PBEsol predicts that Mn3ZnN [Pm-3m, no. 221] (-3% biaxial strain in the (001) plane, other dimensions held) has a calculated band gap of 0.0 eV.